First-principles data

Task: estimate the DFT (r2SCAN) result for Sr2GdCu2IrO8 (space group P4/mmm, tetragonal).
Answer: calculated band gap with SOC 0.00 eV

Q: What does DFT (r2SCAN) give for K2Te2O7 (space group Imma)?
A: The Te–O nearest-neighbor distance is 1.80 angstrom and the K–O nearest-neighbor distance is 2.52 angstrom.

Task: estimate the r²SCAN+U result for CaVF4 (space group C2/c, monoclinic).
Answer: ⟨q_Bader⟩(Ca) 1.69 e, ⟨q_Bader⟩(V) 1.63 e and ⟨q_Bader⟩(F) -0.83 e

Task: estimate the r²SCAN+rVV10 result for Ba2Pd3AgSb4 (space group P-4m2, tetragonal).
Answer: atomic volume 24.7 Å³/atom

Task: estimate the DFT (r2SCAN) result for La5NiGe3 (space group P63/mcm, hexagonal).
Answer: abs. cross section per particle volume (small sphere in water, 400–700 nm) 15 μm²/μm³ and abs. cross section per particle volume (small sphere in water, 700–1350 nm) 5.5 μm²/μm³

Task: estimate the r²SCAN+U result for Cu3Mn3O8 (space group P43212, tetragonal).
Answer: calculated direct band gap 0.45 eV

Task: estimate the r²SCAN+rVV10 result for AuInS2 (space group Pnma).
Answer: calculated smallest same-k valence-to-conduction gap with SOC 1.45 eV

Task: estimate the r²SCAN+rVV10 result for KCaAsCl6 (space group P312, trigonal).
Answer: potassium 3p occupation number per atom 6.0, VBM-referenced center of mass of the occupied K 3p partial DOS -11.67 eV, arsenic 4s occupation number per atom 2.0, VBM-referenced center of mass of the occupied As 4s partial DOS -8.83 eV, arsenic 4p occupation number per atom 2.2 and chlorine 3p occupation number per atom 5.5

Q: What does r²SCAN+rVV10 give for BiGaTe2 (space group R-3m)?
A: The pressure derivative of the band gap is -122 meV/GPa, the calculated dE_g/d ln V is 4.75 eV, the calculated change in the smallest direct energy gap per unit volumetric strain is 5.02 eV and the incompressibility K is 38.8 GPa.

Task: estimate the DFT (r2SCAN) result for Mn5Rh6Sb (space group Immm, orthorhombic).
Answer: plasma energy 3.55 eV, root mean square (RMS) electron velocity on the Fermi surface 3.80 ×10⁵ m/s, ρλ 16.6 ×10⁻¹⁶ Ω m², smallest intraband plasma frequency 3.03 eV, Drude plasma energy (maximum over directions) 3.84 eV and ρλ along the most favorable axis 14.9 ×10⁻¹⁶ Ω m²

Task: estimate the DFT (r2SCAN) result for BaMg5Zn2 (space group Immm, orthorhombic).
Answer: elastic stiffness constant C11 38.0 GPa, elastic stiffness constant C12 31.9 GPa, elastic stiffness constant C13 32.4 GPa, elastic stiffness constant C22 68.8 GPa, elastic stiffness constant C23 13.5 GPa and elastic stiffness constant C33 63.2 GPa

Q: What does DFT (r2SCAN) give for Sc3InO (space group Pm-3m, cubic)?
A: The scandium 3d occupation number per atom is 1.8, the band center ε_3d − EF of occupied Sc states is -2.18 eV, the indium 5s occupation number per atom is 1.2, the band center ε_5s − EF of occupied In states is -6.60 eV, the indium 5p occupation number per atom is 2.8 and the band center ε_5p − EF of occupied In states is -2.47 eV.